Simulation summary

* CoGe2TeO6 [Fm-3m]: revTPSS net moment 0.3 μB per atom